DFT results

Within r²SCAN + T-matrix, B on Be's site in wurtzite BeO in P63mc (charge +1) (remark: not checked against measurements; the defect's scattering is probably a little low; a charged defect's resonance can depend on the cell's size) is found to have a f_res,min from the phonon scattering phase shifts, sharp or broad resonance of 17 THz.
Within HSE06 (partly with r²SCAN force constants) + T-matrix, F incorporated on the O sublattice in corundum-type Ga2O3 (charge state +1) (remark: not checked against measurements; the defect's scattering is probably a little low; a charged defect's resonance can depend on the cell's size) is found to have a f_res,min from the phonon scattering phase shifts, sharp or broad resonance of 6.7 THz.
Zn on Al's site in wurtzite AlN in P63mc (charge -1) was studied in HSE06 (partly with r²SCAN force constants) + T-matrix (remark: not checked against measurements; the defect's scattering is probably a little low; a charged defect's resonance can depend on the cell's size), where its f_res,min from the phonon scattering phase shifts, sharp or broad resonance equals 4.9 THz.
Within r²SCAN + T-matrix, Cr on Al's site in α-Al2O3 in R-3c (charge -1, 4 unpaired electrons) (remark: not checked against measurements; the defect's scattering is probably a little low; a charged defect's resonance can depend on the cell's size; leaves out scattering by the defect's spin or reorientation) is found to have a f_res,min from the phonon scattering phase shifts, sharp or broad resonance of 4.2 THz.
Within r²SCAN + T-matrix, P at an interstitial site in B1 MgO (charge state +3) (remark: not checked against measurements; the defect's scattering is probably a little low; a charged defect's resonance can depend on the cell's size) is found to have a f_res,min from the phonon scattering phase shifts, sharp or broad resonance of 5.0 THz.
Within PBEsol (partly with r²SCAN force constants) + T-matrix, O incorporated on the C sublattice in 4H-SiC (4H polytype, off-center O on the hexagonal C site, neutral charge state) (remark: not checked against measurements; from a small supercell, whose images affect the defect strongly) is found to have a f_res,min from the phonon scattering phase shifts, sharp or broad resonance of 4.7 THz.
Si incorporated on the Sb sublattice in zinc-blende GaSb in F-43m, no. 216 (charge state -1) was studied in PBEsol (partly with r²SCAN force constants) + T-matrix (remark: not checked against measurements; the defect's scattering is probably a little low; a charged defect's resonance can depend on the cell's size; the host's gap nearly or wholly closes in this functional), where its f_res,min from the phonon scattering phase shifts, sharp or broad resonance equals 2.4 THz.
Mg incorporated on the In sublattice in wurtzite InN in P63mc, no. 186 (charge state -1) was studied in HSE06 (partly with r²SCAN force constants) + T-matrix (remark: not checked against measurements; the defect's scattering is probably a little low; a charged defect's resonance can depend on the cell's size), where its f_res,min from the phonon scattering phase shifts, sharp or broad resonance equals 5.1 THz.
B incorporated on the Ga sublattice in zinc-blende GaAs in F-43m, no. 216 (electrically neutral) was studied in HSE06 (partly with r²SCAN force constants) + T-matrix (remark: not checked against measurements), where its f_res,min from the phonon scattering phase shifts, sharp or broad resonance equals 3.8 THz.
Ta on Zn's site in wurtzite ZnO in P63mc (charge +3) was studied in HSE06 (partly with r²SCAN force constants) + T-matrix (remark: not checked against measurements; the defect's scattering is probably a little low; a charged defect's resonance can depend on the cell's size), where its f_res,min from the phonon scattering phase shifts, sharp or broad resonance equals 1.6 THz.
Bi on C's site in C in Fd-3m (neutral, 1 unpaired electron) was studied in r²SCAN + T-matrix (remark: not checked against measurements; leaves out scattering by the defect's spin or reorientation), where its f_res,min from the phonon scattering phase shifts, sharp or broad resonance equals 3.7 THz.
Within PBEsol (partly with r²SCAN force constants) + T-matrix, Cr at an interstitial site in diamond-cubic Ge in Fd-3m, no. 227 (charge state +1, 5 unpaired electrons) (remark: not checked against measurements; leaves out scattering by the defect's spin or reorientation; the host's gap nearly or wholly closes in this functional; rough, as an atom is too loosely held to be harmonic; sensitive to a small gap between the defect's levels) is found to have a f_res,min from the phonon scattering phase shifts, sharp or broad resonance of 1.2 THz.